First-principles data

crystal & symmetry & system & theory & result \\
\hline
La11ScAu12Bi16 & P-4 & - & PBEsol & V/N 26.7 Å^3/atom \\
BiGa24Al7N32 & P1 & no spin & r2SCANh & V/N 11.3 Å^3/atom \\
Y3Sc2Sb3 & P63/mcm & - & r2SCAN & shear modulus G 44 GPa; Young's modulus (Y) 110 GPa \\
AgCu2AsTe4 & I-42m & - & r2SCAN & crystal density 6.08 g/cm3; energy above the convex hull of competing phases 16 meV/atom; cohesive energy (E_coh) 2.88 eV/atom; electronic density of states at the Fermi level N(E_F) 0.16 per eV per atom \\
ordered Sr0.2Ca0.8O & C2/m & - & r2SCAN & crystal density 3.77 g/cm3; energy above the convex hull of competing phases 21 meV/atom; cohesive energy (E_coh) 5.58 eV/atom \\
PbZn11W12O48 & C2 & - & r2SCANh & V/N 11.2 Å^3/atom \\
TmNi4As2 & P4_2/mnm & - & r2SCAN & crystal density 9.65 g/cm3; electronic density of states at the Fermi level N(E_F) 0.66 per eV per atom \\
InGaSe3 & P6_1 & - & an optimally tuned hybrid (PBE-based) & tuned short-range exact-exchange mixing parameter 29.9 %; spread of the Wannier function used for tuning 2.79 Å² \\
VAg20Au15 & Pmm2 & - & r2SCAN & formation energy per atom -0.04 eV/atom \\
Pd5Ge & C2/m & (110) surface & RPBE & vacuum work function 4.79 eV \\
GeNb2O6 & Pnma & - & HSE06 & theoretical direct band gap 2.74 eV \\
Sc3IrO6 & R-3 & interstitial Pt & the study of a defect (r2SCAN, against HSE06's band edges) & defect formation energy (DFE) with E_F at the center of the band gap, under defect-favoring growth conditions 4.90 eV; interstitial formation energy at mid-gap (elemental reference) 4.90 eV; defect formation energy at mid-gap on the lowest-energy site under the most favorable growth conditions 4.90 eV \\